Calculated properties

formula, symmetry, theory, density [g/cm³], energy above competing phases [meV/atom], cohesive energy [eV/atom], states at Fermi level [per eV per atom]
BaMg4Si2, P42/mnm, DFT-PBE, 2.89, 32, 2.65, 0.37